DFT results

r²SCAN predicts that the (10-14) surface of BiAl(BO3)2 [R-3] has a surface energy of 0.6 J/m².